Calculated properties

RPBE predicts that Ag substituting for Ni at the Σ3 (112)[1-10] symmetric tilt grain boundary in CsCl-type NiAl (1.24 solute atoms per nm²) (remark: not checked against measurements) has a segregation energy from the same sort of site in bulk NiAl (negative if bound) (most stable site) of -0.30 eV.